Simulation summary

Q: What does r2SCAN give for the S 2p photoelectron line of Ag2MgSnS4 [I-4, no. 82] (reference: 2H-TaS2, in space group 194)?
A: The core-level-to-VBM binding energy difference is 161.18 eV, the XPS chemical shift is 0.37 eV, the initial-state shift is -0.22 eV and the final-state screening contribution to the chemical shift is 0.59 eV.

Task: estimate the HSE06 result for the Ga 2p3/2 core level of CuAu-ordered Ga2SbAs [P-4m2].
Answer: core-level-to-VBM binding energy difference 1113.94 eV

Q: What does HSE06 give for the Sc 2p3/2 photoelectron line of Sc4C3 [I-43d, no. 220]?
A: The core-level-to-VBM binding energy difference is 398.29 eV.

Q: What does r2SCAN give for the O 1s photoelectron line of CeHf3O8 [P1, no. 1] (reference: IrO2, in space group 136)?
A: The core-level-to-VBM binding energy difference is 527.77 eV, the XPS chemical shift is -2.23 eV, the initial-state shift is -3.56 eV and the final-state screening contribution to the chemical shift is 1.34 eV.